At the CCSD(T)//PBE0-D3(BJ) level, the gas-phase reaction CH3F → CHF + H2 (remark: not checked against measurements) shows a reaction enthalpy at 298 K of 380.1 kJ/mol.

According to B3LYP-D4/C-PCM, the first transition state in the aqueous oxidation of the Si-As bond of SiH2(OH)-AsH2 (a cluster model of arsenic-doped silicon) by H2O2 (3 further explicit waters, etchant at 1 mol/L, multistep oxidation; at this point: Si-O forms and H transfer) has a Si-As distance (bond to the leaving group) of 2.491 Å, a magnitude of the imaginary frequency of 415 cm-1, a Si-O distance (forming bond) of 1.947 Å and an angle between the forming bond and the bond to the leaving group of 173 degrees.

At the PBEsol + transition-state theory with r²SCAN vibrations level, a single Si vacancy at the Si-terminated (021) surface of C49 HfSi2 (ideal bulk-truncated surface) (remark: the same calculation in r2SCAN missed its lab check on pure metals' adatoms; another, rearranged cut of this plane is lower; this ideal face wouldn't be stable in equilibrium) shows a log10 of the defect's own diffusion coefficient in cm²/s at 300 °C (along [100]) of -10.9, a log10 of the surface mass-transport diffusivity δD in cm³/s at 100 °C (along [100], stoichiometric crystal) of -32.4, a log10 of the surface mass-transport diffusivity δD in cm³/s at 300 °C (along [100], stoichiometric crystal) of -24.5 and a log10 of the surface mass-transport diffusivity δD in cm³/s at 400 °C (along [100], stoichiometric crystal) of -22.3.

According to r²SCAN, a Ga atom (neighbours O at 1.83, 1.85 and 1.89 Å; H at 1.64 Å; nearest metal In at 3.16 Å; 1.64 Å from the defect) at an O vacancy holding two H (charge 0; as two H on metals; the missing O was bonded to 1 In and 2 Ga; nearest metals Ga at 1.9 Å, Ga at 2.0 Å, In at 2.2 Å, In at 3.5 Å and Ga at 3.7 Å) in non-crystalline In-Ga oxide of metal composition In:Ga = 1:1 (remark: not checked against measurements; a learned potential made the glass; with the core hole its sign may differ) has an initial-state Ga 1s binding-energy shift (relative to its element's mean in the defect-free film) of 0.33 eV and an initial-state Ga 1s binding-energy shift (relative to the same atom without the defect) of 0.30 eV.

According to HSE06, monoclinic (P21/c) HfO2 with La on 12.5% of the cation sites and Nb on 12.5% of the cation sites (stress-free, one quasi-random Hf24La4Nb4O64 cell) (remark: not checked against measurements) has a shortest edge of the pseudocubic cell of 5.192 Å, a middle edge of the pseudocubic cell of 5.217 Å and a longest edge of the pseudocubic cell of 5.401 Å.

According to RPBE ΔSCF on r²SCAN+rVV10 geometries, a surface Ir atom (bonded to H and 9 Ir; level with the adsorbate-free surface's top heavy atom; one of 5 alike) beside reacted H2Se (split into Se (on Ir) and 2 × H (on Ir)) on clean Ir(111) (coverage 0.98 × 10¹⁴ cm⁻²) (remark: its lab check passed, but had no case like this; other products may be lower) has a core-level Ir 4f7/2 binding energy (from the Fermi level, calibrated to one measured line) of 60.36 eV and a core-level Ir 4f7/2 binding-energy shift (relative to the substrate's own line) of -0.44 eV.

At the HSE06 level, the O_{i}–Si_{Zr} center in monoclinic ZrO2 (P21/c) (lowest-energy structure taken separately for each charge) (remark: not checked against measurements) shows a change in formation energy at a hydrostatic volume change of -1.5% (charge 0) of -8 meV, a change in formation energy at a hydrostatic volume change of +1.5% (charge 0) of 21 meV, a change in formation energy at +2% biaxial strain in the (001) plane (charge 0) of 22 meV, a change in formation energy at -1% strain under uniaxial stress along [100] (charge 0) of 7 meV and a change in formation energy at +1% strain under uniaxial stress along [100] (charge 0) of -6 meV.

At the r²SCAN+rVV10 level, wurtzite AlN with Ca on 8.33% of the cation sites and Ti on 8.33% of the cation sites ((0001) film at +2% biaxial strain, one quasi-random Al40Ca4Ti4N48 cell) shows a mean Born effective charge of Al (perpendicular to c) of 2.60 e, a mean Born effective charge of Al (along c) of 2.76 e, a mean Born effective charge of Ca (perpendicular to c) of 2.13 e, a mean Born effective charge of Ca (along c) of 2.39 e, a mean Born effective charge of Ti (perpendicular to c) of 3.45 e and a mean Born effective charge of Ti (along c) of 3.96 e.

At the r²SCAN+rVV10 level, the reaction B-N + HF → B-F + H-N of one molecule with one B-N bond in amorphous SiBCN with 8% H (modelled as Si28B24N54C8H10) (at one 1.51 Å bond picked as typical, with the attacked B bonded to 2 N and 1 C, and the leaving N to 1 B and 2 Si at angles of 124° and 140° to the bond, at the transition state) (remark: the glass is a bond-switching model; the attacked bond doesn't fully break) shows an imaginary wavenumber with the rest of the glass held still of 765 cm-1, a distance from the attacked B to the leaving N of 1.62 Å, a distance from the attacked B to the molecule's F of 1.87 Å, a distance from the molecule's F to the transferred H of 1.13 Å and a distance from the leaving N to the transferred H of 1.31 Å.

At the r²SCAN-D4//ωB97X-D3(BJ) level, gaseous SbH3 (name: antimony trihydride) (remark: not checked against measurements; the ion is at best metastable) shows an adiabatic electron affinity of -0.48 eV and an anion vertical detachment energy of 0.68 eV.

At the r²SCAN level, the Shockley partial with its Burgers vector at 30° to the dislocation line in cubic SiC (F-43m) (Burgers vector 1/6⟨112⟩, line along ⟨110⟩, glide plane (111), core structure: glide set, with its core atoms paired along the line, dipole array with cores 15 Å apart) (remark: not checked against measurements) shows a shortest Si-C bond (at the C core) of 1.81 Å, a longest Si-C bond (at the C core) of 1.98 Å and a C-C bond length (at the C core) of 1.74 Å.

According to RPBE on rescaled rev-vdW-DF2 geometries, a substitutional Ni atom in the topmost atomic layer of the stepped Ru(10-15) surface (remark: the same calculation in rev-vdW-DF2 missed its lab check on pure metals) has a substitution energy (Ni taken from ferromagnetic solid Ni, Ru returned to solid Ru) of -0.27 eV and a segregation energy (from the like site 3.9 Å deep, negative if this site is favored) of -0.61 eV.